FeCo$_{2}$PtNi$_{4}$ in P4mm, No. 99, neutral Pt$_\text{Co}$ center, 32-atom host supercell / r2SCAN / density of states N(E) averaged over approximately E$_{F}$ ± 0.4 eV 0.804 states/eV per atom / spin polarisation in the vicinity of the Fermi level -62.68 % / total spin moment m$_{s}$ of the cell 38.46 Bohr magnetons / largest local spin magnetic moment μ$_{spin}$ 3.106 Bohr magnetons
low-temperature chromic iodide, atomically thin sheet, 2L / HSE06+D3(BJ) / E$_{vac}$ − E$_{CBM}$ 4.6 eV
BaZrAs2O8 in C2/m, Ge substituting for As, 1 in 8 / r2SCAN (remark: doubtful: two programs disagree under PBEsol) / substitutional energy 1.2 eV
Pt9Zn2Sn in P4/mmm, Ag substituting for Pt (site 2 of 4), 1 in 18 / rVV10 / density of states N(E) averaged over approximately E$_{F}$ ± 0.4 eV 0.681 states/eV per atom
LiAuH$_{2}$(11-20) surface in R-3m, No. 166, 11.0-Å-thick slab / rev-vdW-DF2 / valence band maximum below the vacuum level 5.1 eV
VNi$_{3}$ in P6$_{3}$/mmc, No. 194 / MACE-MPA-0 (machine-learned potential) (remark: without LO-TO splitting) / highest phonon wavenumber at q = 0 (without LO–TO splitting) 269 cm^-1
ordered Sn$_{0.5}$Ge$_{0.5}$SSe in Cm, No. 8, atomically thin sheet, 2L / HSE06+D3 / cleavage energy 0.2 J/m^2
IrAgCu$_{6}$ in P4/mmm, No. 123, Mg$_\text{Ag}$ center, 1 of 4 replaced / PBEsol / density of states N(E) averaged over approximately E$_{F}$ ± 0.4 eV 0.579 states/eV per atom
ZrNi$_{4}$P$_{2}$(001) surface in P4$_{2}$/mnm, No. 136, 7.1-Å-thick slab / r2SCAN / mean distance to the closest neighbouring atom 2.277 Å / separation of the film's two opposite outermost atomic planes 5.457 Å / shortest interatomic distance d$_{min}$ 2.180 Å
PtPdTe$_{3}$S in P3m1, No. 156 / r2SCAN+D3(BJ) / theoretical E$_{g}$ 0.0 eV
ZrCoGe(001) surface in Pnma, No. 62, 7.1-Å-thick slab / r2SCAN / work function Φ 3.5 eV
Mg$_{4}$Bi$_{3}$ in I-43d, No. 220 / PBEsol / bulk modulus B 46 GPa
V$_{2}$MoS$_{6}$ in C2/m, No. 12 / rVV10 / volume 18 Å³ per atom
paramontroseite vanadium(IV) oxide in Pnma, No. 62, Na$_\text{V}$ center, 1 of 8 replaced / HSE06 / density of states N(E) averaged over approximately E$_{F}$ ± 0.4 eV 0.008 states/eV per atom / total spin moment m$_{s}$ of the cell 4 Bohr magnetons / largest local spin magnetic moment μ$_{spin}$ 0.883 Bohr magnetons
Bi2SeS3 in Cm / r2SCAN+rVV10 / theoretical E$_{g}$ 1.3 eV
Sc$_{2}$Cu$_{2}$In(100) surface in P4/mbm, No. 127, 10.7-Å-thick slab / r2SCAN / E$_{surf}$ 1.6 J/m^2
Ba$_{2}$SeH$_{2}$ in P-3m1, No. 164, neutral V$_\text{H}$ center, 30-atom host supercell / PBEsol / total spin moment m$_{s}$ of the cell 1 Bohr magnetons / largest local spin magnetic moment μ$_{spin}$ 0.027 Bohr magnetons
barytocalcite Ba$_{0.5}$Ca$_{0.5}$CO$_{3}$(010) surface, 5.2-Å-thick slab / HISS / theoretical lowest direct bandgap 6.396 eV
YNiGa(010) surface in Pnma, No. 62, 6.4-Å-thick slab / HSE12 / theoretical E$_{g}$ 0.0 eV
BaCaMnTe3 in Cmcm, neutral Ca-on-Ba antisite, 36-atom cell / PBEsol (remark: not the ground state) / total spin moment m$_{s}$ of the cell 30 Bohr magnetons / largest local spin magnetic moment μ$_{spin}$ 4.217 Bohr magnetons
half-Heusler ZrPdGe / LC-ωPBE / theoretical widest gap in the density of states around E$_{F}$ 4.505 eV / theoretical energy gap between occupied and unoccupied states 4.505 eV
Sc$_{4}$Zr$_{5}$ in I4/mmm, No. 139 / r2SCAN / formation energy from the elements 0.0 eV atom⁻¹
Sr2SiF8 in C2/m / r2SCAN / volume 14 Å³ per atom
Ca$_{5}$ZnO$_{6}$(010) surface in C2/m, No. 12, 14.9-Å-thick slab / PBEsol / E$_{surf}$ 1.4 J/m^2
LaCoC$_{2}$ in Amm2, No. 38 / BEEF-vdW (remark: doubtful: it includes the strain energy of another functional's geometry) / formation energy from the elements -0.3 eV atom⁻¹
ordered Sn$_{0.5}$Ge$_{0.5}$Se$_{0.5}$Te$_{0.5}$ in Pm, No. 6 / PBEsol / theoretical energy gap between occupied and unoccupied states 0.047 eV
CaNi4Al8 in C2/m / r2SCAN+rVV10 / density of states N(E) averaged over approximately E$_{F}$ ± 0.4 eV 0.315 states/eV per atom
ordered Sn$_{0.25}$Ge$_{0.5}$Si$_{0.25}$O$_{2}$ in P2/m, No. 10, neutral V$_\text{Ge}$ center, 48-atom host supercell / optB88-vdW (remark: doubtful: the moment doesn't fit the electron count, so bands are partly filled on this k-mesh) / total spin moment m$_{s}$ of the cell 3.888 Bohr magnetons / largest local spin magnetic moment μ$_{spin}$ 0.553 Bohr magnetons
ordered InP$_{0.5}$As$_{0.5}$ in Pmm2, No. 25, neutral In$_\text{P}$ center (site 2 of 3), 32-atom host supercell / HSE06 (remark: doubtful: the moment doesn't fit the electron count, so bands are partly filled on this k-mesh) / theoretical energy gap between occupied and unoccupied states 0.000 eV / total spin moment m$_{s}$ of the cell 1.5 Bohr magnetons / largest local spin magnetic moment μ$_{spin}$ 0.233 Bohr magnetons
Mg$_{3}$Ga$_{2}$GeO$_{8}$ in Cm, No. 8 / vdW-DF-cx / theoretical widest gap in the density of states around E$_{F}$ 2.322 eV / theoretical energy gap between occupied and unoccupied states 2.322 eV
Rh7Ni2 in P-31m, Fe substituting for Ni, 1 in 6 / PBEsol / substitutional energy -0.4 eV
NpS$_{2}$(001) surface in P4/nmm, No. 129, 22.4-Å-thick slab / PET-OMat-S (machine-learned potential) / E$_{surf}$ 0.5 J/m^2